First-principles data

When orthorhombic Gd2MgO4 (Pnma) is calculated with r2SCAN meta-GGA, the cell volume per atom is 14.8 Å^3/atom.